Simulation summary

LAK on r²SCAN geometries run on amorphous Ga-Zn-O with Ga:Zn = 5:1, H atom (neighbours Ga at 1.59 Å (which has 4 O); nearest O at 2.53 and 2.57 Å) at an O vacancy with one H 2.3 Å away (charge 0; as H on metal; the missing O was bonded to 3 Ga; the metals nearest to the vacant site are Ga at 1.6 Å, Ga at 1.7 Å, Ga at 1.9 Å, Zn at 3.2 Å and Ga at 3.3 Å) (remark: not checked against measurements; a learned potential made the glass; this form is never the stable one in HSE06) finished: one-third of the trace of the ¹H hyperfine tensor = 14.8 MHz, A_min(¹H) (hyperfine principal value of smallest magnitude) = 12.7 MHz, intermediate-magnitude principal value of the ¹H hyperfine tensor = 12.7 MHz, A_max(¹H) (hyperfine principal value of largest magnitude) = 19.1 MHz